DFT results

| Compound | Space group | Method | Energy of mixing from TaAsO5 and NbAsO5 in the Pnma structure [meV/atom] |
|---|---|---|---|
| TaNbAs2O10 | #26 | DFT-PBE | -0.083 |